Computed values

We ran DFT (r2SCAN) on the strontium calcium gallium silicide SrCaGa2Si2 [P63/mmc, No. 194] and found that its mean Bader charge (Sr) is 1.33 e, its mean Bader charge (Ca) is 1.38 e, its mean Bader charge (Ga) is -0.46 e and its mean Bader charge (Si) is -0.89 e.
We ran DFT (r2SCAN) on the Rh-Pt-Al compound RhPt6Al [P4/mmm, No. 123] and found that its mean Bader charge (Rh) is 0.31 e, its mean Bader charge (Pt) is -0.42 e and its mean Bader charge (Al) is 2.20 e.
We ran DFT (r2SCAN) on CaH2O12P4 [P21/c, No. 14] and found that its mean Bader charge (Ca) is 1.70 e, its mean Bader charge (H) is 0.68 e, its mean Bader charge (P) is 3.88 e and its mean Bader charge (O) is -1.55 e.
We ran DFT (r2SCAN) on MgZrGaAl [Pmmm] and found that its mean Bader charge (Mg) is 1.51 e, its mean Bader charge (Zr) is 0.76 e, its mean Bader charge (Ga) is -1.47 e and its mean Bader charge (Al) is -0.80 e.
When the Sc-Pd-Ga compound Sc3Pd4Ga [P4/mmm, No. 123] is calculated with DFT (r2SCAN), the mean Bader charge (Sc) is 1.61 e, the mean Bader charge (Pd) is -1.26 e and the mean Bader charge (Ga) is 0.20 e.
We ran DFT (r2SCAN) on TaNb3Mo4 [Pmmm] and found that its mean Bader charge (Ta) is 0.52 e, its mean Bader charge (Nb) is 0.58 e and its mean Bader charge (Mo) is -0.57 e.
When the ytterbium chloride YbCl3 [P42/mnm, No. 136] is calculated with r2SCAN+rVV10, the mean Bader charge (Yb) is 2.07 e and the mean Bader charge (Cl) is -0.69 e.
We ran DFT (r2SCAN) on Cs4O10P2U [P42/nmc, No. 137] and found that its mean Bader charge (Cs) is 0.89 e, its mean Bader charge (U) is 3.09 e, its mean Bader charge (P) is 3.84 e and its mean Bader charge (O) is -1.43 e.
We ran DFT (r2SCAN) on the La-Co-In compound LaCoIn4 [Pmma, No. 51] and found that its mean Bader charge (La) is 1.34 e, its mean Bader charge (Co) is -0.56 e and its mean Bader charge (In) is -0.20 e.
When the Zr-Ga-Al compound ZrGa6Al [Cmmm, No. 65] is calculated with DFT (r2SCAN), the mean Bader charge (Zr) is 1.24 e, the mean Bader charge (Ga) is -0.32 e and the mean Bader charge (Al) is 0.66 e.
We ran DFT (r2SCAN) on Y3FeAlS7 [P63] and found that its mean Bader charge (Y) is 2.06 e, its mean Bader charge (Fe) is 1.07 e, its mean Bader charge (Al) is 2.36 e and its mean Bader charge (S) is -1.37 e.
When Rb2PbTh2Te6 [C2/m] is calculated with r2SCAN+rVV10, the mean Bader charge (Rb) is 0.80 e, the mean Bader charge (Pb) is 0.80 e, the mean Bader charge (Th) is 2.06 e and the mean Bader charge (Te) is -1.09 e.
We ran DFT (r2SCAN) on rhombohedral FHoO and found that its mean Bader charge (Ho) is 2.25 e, its mean Bader charge (O) is -1.41 e and its mean Bader charge (F) is -0.84 e.
We ran r2SCAN+rVV10 on the barium lanthanum chloride BaLaCl5 [C2/c, No. 15] and found that its mean Bader charge (Ba) is 1.65 e, its mean Bader charge (La) is 2.13 e and its mean Bader charge (Cl) is -0.76 e.
We ran DFT (r2SCAN) on Ni3PtGa3Al [R3] and found that its mean Bader charge (Ni) is -0.57 e, its mean Bader charge (Pt) is -1.43 e, its mean Bader charge (Ga) is 0.43 e and its mean Bader charge (Al) is 1.85 e.
We ran r2SCAN+rVV10 on Th3Sb4 [I-43d] and found that its mean Bader charge (Th) is 1.76 e and its mean Bader charge (Sb) is -1.32 e.
When ordered Zr2Ga2.5Al0.5 [P4/m, No. 83] is calculated with DFT (r2SCAN), the mean Bader charge (Zr) is 1.12 e, the mean Bader charge (Ga) is -0.84 e and the mean Bader charge (Al) is -0.26 e.
When rock salt SeYb [Fm-3m, No. 225] is calculated with r2SCAN+rVV10, the mean Bader charge (Yb) is 1.49 e and the mean Bader charge (Se) is -1.49 e.
When the Ba-Au-Al compound Ba2AuAl [R3m, No. 160] is calculated with r2SCAN+rVV10, the mean Bader charge (Ba) is 0.83 e, the mean Bader charge (Au) is -2.20 e and the mean Bader charge (Al) is 0.54 e.
We ran DFT (r2SCAN) on BrF3FrSb [P-1, No. 2] and found that its mean Bader charge (Fr) is 0.93 e, its mean Bader charge (Sb) is 2.06 e, its mean Bader charge (Br) is -0.69 e and its mean Bader charge (F) is -0.77 e.
We ran DFT (r2SCAN) on marcasite-type RuSb2 and found that its mean Bader charge (Ru) is -0.40 e and its mean Bader charge (Sb) is 0.20 e.
When MgCl2·2H2O [C2/m] is calculated with r2SCAN+rVV10, the mean Bader charge (Mg) is 1.76 e, the mean Bader charge (O) is -1.30 e, the mean Bader charge (H) is 0.63 e and the mean Bader charge (Cl) is -0.83 e.
When the Sc-Ru-Ga compound Sc6Ru5Ga [Immm, No. 71] is calculated with DFT (r2SCAN), the mean Bader charge (Sc) is 1.48 e, the mean Bader charge (Ru) is -1.57 e and the mean Bader charge (Ga) is -1.03 e.
We ran DFT (r2SCAN) on the Mg-In compound Mg2In [Pnma, No. 62] and found that its mean Bader charge (Mg) is 1.29 e and its mean Bader charge (In) is -2.58 e.